At the r2SCAN+rVV10 level, tris(methylcyclopentadienyl)yttrium adsorbed on a-HfO₂ (6.7 OH/nm²) (A = 1.19 nm² per cell) (remark: crowded by its periodic images; one patch of a glass that a learned potential made) shows a change in the surface-normal dipole moment per cell on adsorption, positive if its positive end is on the vacuum side of -0.41 e Å, a ZPE correction to E_ads of 0.06 eV and a harmonic adsorption entropy at 250 °C and 1 bar of -226 J/(mol K).
According to r2SCAN+rVV10, bis(ethylcyclopentadienyl)manganese adsorbed on a-SiO₂ (4.1 OH/nm²) (A = 1.45 nm² per cell) (remark: includes a change of spin, on which the methods differ by about 1 eV; one patch of a glass that a learned potential made; the slab has a lower form) has a change in the surface-normal dipole moment per cell on adsorption, positive if its positive end is on the vacuum side of -0.03 e Å, a ZPE correction to E_ads of 0.12 eV and a harmonic adsorption entropy at 250 °C and 1 bar of -263 J/(mol K).
According to r2SCAN+rVV10, H2O adsorbed on a full inhibitor layer of butanal (bound by butanal → C4H7O* + ½ H2; 5.6 per nm²) on clean TiN(100) surface (A = 1.78 nm² per cell) (remark: includes a rearrangement of the surface) has a change in the surface-normal dipole moment per cell on adsorption, positive if its positive end is on the vacuum side of -0.01 e Å, an adsorption-induced work function change of 0.01 eV, a ZPE correction to E_ads of 0.11 eV and a harmonic adsorption entropy at 250 °C and 1 bar of -162 J/(mol K).
According to r2SCAN+rVV10, bis(ethylcyclopentadienyl)ruthenium adsorbed on β-Si3N4(0001) with 6.0 Cl and 6.0 NH per nm² (1.50 nm² cell) has a change in the surface-normal dipole moment per cell on adsorption, positive if its positive end is on the vacuum side of 0.01 e Å, a ZPE correction to E_ads of 0.01 eV and a harmonic adsorption entropy at 250 °C and 1 bar of -176 J/(mol K).
At the r2SCAN+rVV10 level, H2 adsorbed on AlN(0001), with NH2 on three in four of the top Al atoms and NH3 on the rest, carrying the product of RuCpEt(CO)2 → Ru(C5H5)Et(CO)* + CO (A = 1.00 nm² per cell) (remark: the polar slab has an unscreened field; the precursor's own reaction is doubtful) shows a change in the surface-normal dipole moment per cell on adsorption, positive if its positive end is on the vacuum side of 0.00 e Å, a ZPE correction to E_ads of 0.04 eV and a harmonic adsorption entropy at 250 °C and 1 bar of -63 J/(mol K).
According to r2SCAN+rVV10, MoF6 adsorbed on Si₀.₅Ge₀.₅(100)-(2×1) slab with one H adsorbed on each atom of the surface dimers (A = 1.22 nm² per cell) (remark: an electron probably moves on adsorption; one random arrangement of the alloy) has a change in the surface-normal dipole moment per cell on adsorption, positive if its positive end is on the vacuum side of -0.69 e Å, a ZPE correction to E_ads of -0.02 eV and a harmonic adsorption entropy at 250 °C and 1 bar of -131 J/(mol K).
At the r2SCAN+rVV10 level, H2 adsorbed on a full inhibitor layer of 2,2,6,6-tetramethyl-3,5-heptanedione (enol) (bound by Hthd → C11H19O2* + ½ H2; 1.3 per nm²) on bare Mo(110) (1.54 nm² cell) (remark: a bond of the adsorbed molecule is much longer than in the gas) shows a change in the surface-normal dipole moment per cell on adsorption, positive if its positive end is on the vacuum side of 0.03 e Å, an adsorption-induced work function change of -0.04 eV, a ZPE correction to E_ads of 0.06 eV and a harmonic adsorption entropy at 250 °C and 1 bar of -106 J/(mol K).
According to r2SCAN+rVV10, H2O adsorbed on a full inhibitor layer of butyl(dimethylamino)dimethylsilane (bound by SiMe2(nBu)(NMe2) → SiC8H20N* + ½ H2; 1.9 per nm²) on clean Ru(0001) surface (A = 1.57 nm² per cell) has a change in the surface-normal dipole moment per cell on adsorption, positive if its positive end is on the vacuum side of 0.04 e Å, an adsorption-induced work function change of -0.05 eV, a ZPE correction to E_ads of 0.07 eV and a harmonic adsorption entropy at 250 °C and 1 bar of -137 J/(mol K).
According to r2SCAN+rVV10, (2,4-dimethylpentadienyl)(ethylcyclopentadienyl)ruthenium adsorbed on amorphous MoO₃ with 4.1 OH/nm² (model of the native oxide on Mo) (A = 1.46 nm² per cell) (remark: an electron probably moves on adsorption; its electronic state is in doubt; one patch of a glass that a learned potential made; the adsorbed molecule is an ion) has a change in the surface-normal dipole moment per cell on adsorption, positive if its positive end is on the vacuum side of 1.48 e Å, a ZPE correction to E_ads of 0.05 eV and a harmonic adsorption entropy at 250 °C and 1 bar of -184 J/(mol K).
According to r2SCAN+rVV10, H2 adsorbed on hydroxylated monoclinic ZrO2(-111), with 4.5 bridging OH per nm², carrying the product of O-H* + MoO2(acac)2 → O-MoO2(acac)* + Hacac (A = 1.33 nm² per cell) has a change in the surface-normal dipole moment per cell on adsorption, positive if its positive end is on the vacuum side of 0.03 e Å, a ZPE correction to E_ads of 0.09 eV and a harmonic adsorption entropy at 250 °C and 1 bar of -91 J/(mol K).
At the r2SCAN+rVV10 level, H2 adsorbed on wurtzite CoO(0001) with 5.7 bridging OH per nm² (a model of cobalt's native oxide), carrying the product of O-H* + RuCpEt(CO)2 → O-RuEt(CO)2* + CpH (A = 1.40 nm² per cell) shows a change in the surface-normal dipole moment per cell on adsorption, positive if its positive end is on the vacuum side of 0.01 e Å, a ZPE correction to E_ads of 0.06 eV and a harmonic adsorption entropy at 250 °C and 1 bar of -79 J/(mol K).
According to r2SCAN+rVV10, H2O adsorbed on a full inhibitor layer of trimethoxy(propyl)silane (bound by Si(nPr)(OMe)3 → SiC6H15O3* + ½ H2; 1.8 per nm²) on clean Pt(111) surface (A = 1.67 nm² per cell) has a change in the surface-normal dipole moment per cell on adsorption, positive if its positive end is on the vacuum side of -0.13 e Å, an adsorption-induced work function change of 0.14 eV, a ZPE correction to E_ads of 0.08 eV and a harmonic adsorption entropy at 250 °C and 1 bar of -137 J/(mol K).
According to r2SCAN+rVV10, H2 adsorbed on a full inhibitor layer of (dimethylamino)trimethylsilane (bound by SiMe3(NMe2) → SiC5H14N* + ½ H2; 2.0 per nm²) on bare W(110) (1.48 nm² cell) has a change in the surface-normal dipole moment per cell on adsorption, positive if its positive end is on the vacuum side of 0.00 e Å, an adsorption-induced work function change of 0.01 eV, a ZPE correction to E_ads of 0.03 eV and a harmonic adsorption entropy at 250 °C and 1 bar of -50 J/(mol K).
At the r2SCAN+rVV10 level, H2 adsorbed on a full inhibitor layer of trimethoxy(phenyl)silane (bound by SiPh(OMe)3 + H* → SiC8H11O2* + CH4O; 1.8 per nm²) on a-Al₂O₃ (7.2 OH/nm²) (A = 1.11 nm² per cell) (remark: one patch of a glass that a learned potential made; the slab has a lower form) shows a change in the surface-normal dipole moment per cell on adsorption, positive if its positive end is on the vacuum side of 0.00 e Å, a ZPE correction to E_ads of 0.08 eV and a harmonic adsorption entropy at 250 °C and 1 bar of -89 J/(mol K).
At the r2SCAN+rVV10 level, bis(ethylcyclopentadienyl)ruthenium adsorbed on pristine NiSi(010) in the Pnma setting, where b is the smallest lattice parameter (A = 1.13 nm² per cell) (remark: crowded by its periodic images; the adsorbed molecule has a nearly broken bond; the slab has a lower form) shows a change in the surface-normal dipole moment per cell on adsorption, positive if its positive end is on the vacuum side of 0.94 e Å, an adsorption-induced work function change of -1.49 eV, a ZPE correction to E_ads of -0.06 eV and a harmonic adsorption entropy at 250 °C and 1 bar of -204 J/(mol K).
According to r2SCAN+rVV10, dicarbonyl(cyclopentadienyl)cobalt adsorbed on clean Cu(111) surface (A = 0.88 nm² per cell) (remark: a structure isn't fully relaxed) has a change in the surface-normal dipole moment per cell on adsorption, positive if its positive end is on the vacuum side of 0.46 e Å, an adsorption-induced work function change of -0.94 eV, a ZPE correction to E_ads of -0.04 eV and a harmonic adsorption entropy at 250 °C and 1 bar of -185 J/(mol K).
According to r2SCAN+rVV10, GeCl4 adsorbed on H-terminated Si(110) (one H per top-layer Si atom) (A = 1.25 nm² per cell) has a change in the surface-normal dipole moment per cell on adsorption, positive if its positive end is on the vacuum side of 0.01 e Å, a ZPE correction to E_ads of 0.01 eV and a harmonic adsorption entropy at 250 °C and 1 bar of -149 J/(mol K).
According to r2SCAN+rVV10, (cyclopentadienyl)trimethoxohafnium adsorbed on disordered RuO₂ layer on Ru(0001), with 3.8 OH per nm² (a model of ruthenium's native oxide) (A = 1.57 nm² per cell) (remark: includes a change of the surface's moments; includes a rearrangement of the surface; one patch of a glass that a learned potential made) has a change in the surface-normal dipole moment per cell on adsorption, positive if its positive end is on the vacuum side of 0.60 e Å, an adsorption-induced work function change of -0.68 eV, a ZPE correction to E_ads of 0.11 eV and a harmonic adsorption entropy at 250 °C and 1 bar of -292 J/(mol K).